DFT results

* reaction CH2* → CH* + H* on Ru/Si-terminated CsCl-type RuSi(110): r2SCAN+rVV10//rev-vdW-DF2 (remark: the same calculation in rev-vdW-DF2 missed its lab check) barrier height from the adsorbed reactant to the transition state 0.29 eV
* MoCl4(ads) → MoCl3(ads) + Cl(ads) on the Mo(321) surface: r2SCAN+rVV10//rev-vdW-DF2 (remark: the same calculation in rev-vdW-DF2 missed its lab check; it probably has a faster way to split; a reactant or product has no intact minimum; further bonds break past the saddle) barrier height from the adsorbed reactant to the transition state 0.05 eV, Ea,app (from the gas-phase reactant) -6.16 eV
* the reaction TaH* → Ta* + H* on N-terminated ε-TaN(10-11): optB88-vdW//rev-vdW-DF2 (remark: the same calculation in rev-vdW-DF2 missed its lab check) barrier height from the adsorbed reactant to the transition state 0.67 eV
* the reaction CH4* → CH3* + H* on Ir(111) precovered with 5.8 I per nm², 1.03 nm² cell: optB88-vdW//rev-vdW-DF2 (remark: the same calculation in rev-vdW-DF2 missed its lab check on clean surfaces' barriers) barrier height from the adsorbed reactant to the transition state 0.99 eV, reverse barrier referenced to the products adsorbed separately 0.86 eV, Ea,app (from the gas-phase reactant) 0.70 eV, ΔΔE_TS (covered − clean, each vs. gas phase) 0.19 eV